Computed values

| Formula | Space group | Functional | Result |
|---|---|---|---|
| C14H12CuN6O2S2 | P-1 | r2SCAN+rVV10 | electron density of states mass 16 m_e; effective density of conduction states at 300 K 1.6e+21 per cm³; distance to the next conduction band of its spin 0.60 eV; distance to the conduction bottom of the other spin 0.58 eV; hole mass 32 m_e; hole density of states mass 11 m_e |
| Pt3AuSb8 | R-3 | DFT (r2SCAN) | elastic constant (C11) 173 GPa; elastic constant (C12) 65.4 GPa; elastic constant (C13) 76.1 GPa; elastic constant (C33) 169 GPa; elastic constant (C44) 66.8 GPa; elastic constant (C14) 15.9 GPa |
| Na4PuMo4O16 | I41/a | r2SCAN+U | energy above hull 0.0 meV/atom; density 4.33 g/cm³ |
| Y3Au4Al2 | Amm2 | DFT (r2SCAN) | formation energy -0.9 eV per atom |